Q: What does r²SCAN+rVV10 give for RuCp2 adsorbed on hydroxylated monoclinic HfO2(-111), with 2.3 terminal OH, 2.3 bridging OH and 2.3 H2O per nm² (non-dissociative adsorption, θ = 0.76 nm⁻²)?
A: The shortest nonbonded Ru···H distance between adsorbate Ru and surface H is 2.61 Å and the largest Δd(Ru-C) on adsorption is 0.022 Å.

Q: What does r²SCAN+rVV10 give for Ru(EtCp)2 adsorbed on hydroxylated rutile SnO2(110), with 4.7 terminal OH and 4.7 bridging OH per nm² (coverage 0.78 per nm², intact) (remark: the gap nearly closes, so it's sensitive to the cell and method)?
A: The shortest nonbonded Ru···H distance between adsorbate Ru and surface H is 2.88 Å and the largest Δd(Ru-C) on adsorption is 0.025 Å.